DFT results

gas-phase protonolysis TS for IrCl(CO)3 + HI → IrI(CO)3 + HCl, singlet path; ωB97X-D3(BJ); Ir-Cl distance (breaking bond) 2.46 Å; Mayer bond order of the scissile iridium–chlorine bond 0.49; H-I distance (breaking bond) 1.98 Å; Mayer bond order of the scissile hydrogen–iodine bond 0.42; length of the developing iridium–iodine bond 2.80 Å; Ir–I Mayer bond order (forming bond) 0.41